Simulation summary

S substituting for Al at the Σ5 (210)[001] symmetric tilt grain boundary in CsCl-type RuAl, 2.51 solute atoms per nm²; DFT-r2SCAN; nearest-neighbour S–Ru spacing (minimum) 2.28 Å; nearest-neighbour S–Al spacing (minimum) 2.74 Å; extra boundary-normal displacement of the grains compared with the clean boundary (positive = expansion) 0.00 Å
S at the Σ7 (21-30)[0001] symmetric tilt grain boundary in hcp Ru, substituting for Ru, 3.28 solute atoms per nm²; DFT-r2SCAN (remark: the solute changed the boundary's structure); nearest-neighbour S–Ru spacing (minimum) 2.17 Å; S solute Bader net charge -0.60 e; extra boundary-normal displacement of the grains compared with the clean boundary (positive = expansion) -0.13 Å